We ran DFT-r2SCAN on a (010)-oriented In2Ga2BAs5 surface (space group Cm) (5.9 Å film) and found that its electron affinity is 4.78 eV. We ran DFT-r2SCAN on a (010)-oriented Cs2TiF4Cl2 surface (space group C2/m) (10.3 Å film) and found that its electron affinity is 3.83 eV. When a (110)-oriented ordered MgSe0.5Te0.5 surface (space group I-42d) (13.1 Å film) is calculated with DFT-PBEsol, the electron affinity is 3.53 eV. We ran HISS on a (11-20)-oriented surface of lanthanum scandate (LaScO3) (space group P-6m2) (11.9 Å film) and found that its electron affinity is 3.89 eV. When a (010)-oriented CaCuBi surface (space group Pnma) (11.5 Å film) is calculated with DFT-r2SCAN, the electron affinity is 3.50 eV. We ran r2SCAN+D4 on a (100)-oriented Cd2HgS2Te surface (space group I-4m2) (6.5 Å film) and found that its electron affinity is 4.26 eV. When a (010)-oriented ordered Mg0.5Cd0.5Se surface (space group Cm) (10.6 Å film) is calculated with r2SCAN+rVV10, the electron affinity is 3.83 eV. We ran DFT-PBEsol on the (100) surface of Mg2Zn3S5 (space group I-4m2) (7.7 Å film) and found that its electron affinity is 3.56 eV. When a (11-20)-oriented SrHgO2 surface (space group R-3m) (11.5 Å film) is calculated with HLE17, the electron affinity is 3.11 eV. When a (110)-oriented RbLiZnO2 surface (space group C2/m) (12.7 Å film) is calculated with HSE03, the electron affinity is 1.25 eV. We ran r2SCAN+D3(BJ)-ATM on the (100) surface of Mg2Zn3Se5 (space group I-4m2) (6.1 Å film) and found that its electron affinity is 3.53 eV. When a (0001)-oriented Ca3InN3 surface (space group P6_3/m) (7.5 Å film) is calculated with DFT-PBEsol, the electron affinity is 3.10 eV. When a (010)-oriented Pb2CdSe2Te surface (space group Immm) (9.1 Å film) is calculated with r2SCAN+rVV10+SOC, the electron affinity is 4.02 eV. We ran vdW-DF2 on a (11-20)-oriented surface of lithium hexafluorozirconate (Li2ZrF6) (space group P-31m) (10.0 Å film) and found that its electron affinity is 3.11 eV. We ran BEEF-vdW on the point defect V_Bi^{0} in a sheet of ZnBi2F12 (30-atom cell) (remark: doubtful) and found that its electron affinity is 9.93 eV. We ran DFT-r2SCAN on a (010)-oriented ordered Cd0.5Zn0.5O surface (space group Cmc2_1) (12.6 Å film) and found that its electron affinity is 5.19 eV. We ran BEEF-vdW on a (100)-oriented Ag5F4Br surface (space group I4/m) (7.8 Å film) (remark: doubtful: the cells may differ in a second way, such as a distortion that only some of them made, so their differences needn't come from the stated change) and found that its electron affinity is 4.94 eV. When a (010)-oriented surface of silicon (Si) (space group P2_1/m) (11.5 Å film, hydrogen-capped) is calculated with DFT-r2SCAN, the electron affinity is 3.32 eV. When a (100)-oriented Cd2HgS3 surface (space group Cmc2_1) (6.2 Å film) is calculated with DFT-r2SCAN, the electron affinity is 4.12 eV. We ran mTASK on a (110)-oriented BaZrWN4 surface (space group P2_1/m) (8.0 Å film) (remark: doubtful: the cells may differ in a second way, such as a distortion that only some of them made, so their differences needn't come from the stated change) and found that its electron affinity is 0.46 eV. We ran HISS on the (010) surface of RbKSe5 (space group Cm) (8.4 Å film) and found that its electron affinity is 2.85 eV. When the (100) surface of AuTlS2 (space group P4/mbm) (3.7 Å film) is calculated with HISS+SOC, the electron affinity is 4.36 eV. When an ultrathin sheet of ordered Hf0.5Zr0.5Se1.5Te0.5 (space group C2/m) (1 layer) is calculated with HISS, the electron affinity is 5.01 eV. We ran DFT-HSE06 on the (100) surface of BaAgSeF (space group P4/nmm) (4.3 Å film) and found that its electron affinity is 2.67 eV.